Simulation summary

rhombohedral ZnInGaO4 in No. 160, phosphorus substituting for indium, ordered approximant, net defect charge +2 e, 1×10²⁶ defects/m³, e-ph scattering omitted; r2SCAN + T-matrix and Boltzmann transport (remark: this method missed its lab check on dopants that give free carriers; the defect's scattering is probably a little low; the real, disordered material conducts heat much less well); ⟨τph-def⁻¹⟩ at 0.5 THz 0.042 ns⁻¹; ⟨τph-def⁻¹⟩ at 1 THz 0.70 ns⁻¹; ⟨τph-def⁻¹⟩ at 1.5 THz 3.5 ns⁻¹; ⟨τph-def⁻¹⟩ at 2 THz 13 ns⁻¹
wurtzite GaN, cobalt substituting for gallium, charge +2, defect conc. 1E20 cm-3, w/o free-carrier scattering; HSE06 (partly with r2SCAN force constants) + T-matrix and Boltzmann transport (remark: the same calculation in r2SCAN missed its lab check on dopants that give free carriers; the defect's scattering is probably a little low; the change in the bonds probably reaches beyond the atoms calculated; from a small supercell, whose images affect the defect strongly); ⟨τph-def⁻¹⟩ at 1 THz 0.010 ns⁻¹; ⟨τph-def⁻¹⟩ at 1.5 THz 0.066 ns⁻¹; ⟨τph-def⁻¹⟩ at 2 THz 0.27 ns⁻¹; ⟨τph-def⁻¹⟩ at 3 THz 2.2 ns⁻¹; ⟨τph-def⁻¹⟩ at 4 THz 11 ns⁻¹; ⟨τph-def⁻¹⟩ at 6 THz 57 ns⁻¹
zincite (ZnO), potassium substituting for zinc, charge -1, defect conc. 1E20 cm-3, w/o free-carrier scattering; PBEsol (partly with r2SCAN force constants) + T-matrix and Boltzmann transport (remark: the same calculation in r2SCAN missed its lab check on dopants that give free carriers; the defect's scattering is probably a little low; the longest shear waves are probably too slow); ⟨τph-def⁻¹⟩ at 0.5 THz 0.11 ns⁻¹; ⟨τph-def⁻¹⟩ at 1 THz 1.5 ns⁻¹
w-AlN, titanium interstitial, 1 × 10^20 defects per cm^3, each with charge +2 and 2 unpaired electrons, no phonon scattering by free carriers; PBEsol (partly with r2SCAN force constants) + T-matrix and Boltzmann transport (remark: the same calculation in r2SCAN missed its lab check on dopants that give free carriers; the defect's scattering is probably a little low; leaves out scattering by the defect's spin or reorientation); ⟨τph-def⁻¹⟩ at 2 THz 1.1 ns⁻¹; ⟨τph-def⁻¹⟩ at 3 THz 11 ns⁻¹; ⟨τph-def⁻¹⟩ at 4 THz 130 ns⁻¹; ⟨τph-def⁻¹⟩ at 6 THz 110 ns⁻¹; ⟨τph-def⁻¹⟩ at 8 THz 180 ns⁻¹; ⟨τph-def⁻¹⟩ at 12 THz 210 ns⁻¹